GGA-PBE predicts that Fe3CoB4 in Pm (-2.25% biaxial strain in the (001) plane) has a maximum distance from Co to its first-shell neighbors of 2.159 Å and an ε_⊥ (normal to the (001) plane) of 2.616 %.
RPBE gives InB2N3 in Cm a mean atomic volume of 11.3 Å³/atom.
PET-OMat-S+D3(BJ) (machine-learned potential) gives MgCd2Zn3O6 in Cm (at 15 GPa) a mean atomic volume of 12.1 Å³/atom.
rigid-ion Morse (force field) gives Mg2ZnO3 in P-3m1 (-1% uniaxial strain along [0001]) a mean atomic volume of 9.3 Å³/atom.
GGA-PBE predicts that Ni4ZnO5 in Immm (-1.5% biaxial strain in the (001) plane) (remark: doubtful) has a total magnetic moment per atom of 0.71 μB/atom.
PET-OMAD-S (machine-learned potential) gives In4NAs3 in R3m (-1.2% biaxial strain in the (10-10) plane) an energy relative to the unstrained structure of 2.491 meV atom⁻¹ and an average in-plane stress (tensile positive) of -1.304 GPa.
GGA-PBE predicts that C54 TiSi2 (+2% biaxial strain in the (001) plane) has a maximum distance from Si to its first-shell neighbors of 2.852 Å and an ε_⊥ (normal to the (001) plane) of -0.471 %.
GGA-PBE predicts that LaNiHgSi in Cmmm (+2% biaxial strain in the (001) plane) has a mean atomic volume of 21.3 Å³/atom.
GGA-PBEsol gives InGaP2 in P-4m2 (on the lattice of InGaAs2) a computed E_g of 0.23 eV. In experiments on unstrained InGaP2 (phase not stated), the band gap is 1.8 eV.
GGA-PBEsol gives a freestanding sheet of WS2 an E_vac − E_CBM of 3.80 eV.
GGA-PBE gives wurtzite GaN in P63mc (+0.5% uniaxial strain along [11-20]) a computed direct band gap of 1.684 eV. In experiments on unstrained GaN (2H, P63mc), the band gap is 3.4 eV.
SevenNet-0 (machine-learned potential) gives TiSi3Ge4 in P-43m a Hill shear modulus of 11.83 GPa, a Hill-averaged Young's modulus of 33.81 GPa, a single-crystal elastic constant C11 of 96.33 GPa, a single-crystal elastic constant C12 of 70.90 GPa and a single-crystal elastic constant C44 of 11.27 GPa.
MACE-MPA-0 (machine-learned potential) predicts that CoNiAl in P3m1 (-1.5% biaxial strain in the (10-10) plane) has a mean atomic volume of 11.7 Å³/atom.
r²SCAN predicts that ZnIn2GeO6 in P-6m2 has a mean atomic volume of 12.0 Å³/atom.
r²SCAN+rVV10 predicts that FeN in P63/mmc has an electronic DOS in a window of about ±0.2 eV centered on the Fermi energy of 0.467 states/eV per atom, a Fermi velocity averaged over the Fermi surface of 4.264 10⁵ m/s, an electron spin polarization in an energy window around E_F of -26.49 % and a max. atomic spin moment m_s of 1.785 Bohr magnetons.
PET-OMAD-S (machine-learned potential) gives PtSSe in P1 (remark: doubtful: it includes the strain energy of another functional's geometry) a ΔH_f of -0.41 eV per atom.